Simulation summary

Within linear response in PBEsol, Ti5ON4 [R-3m] is found to have an electron-phonon coupling λ of 1.08.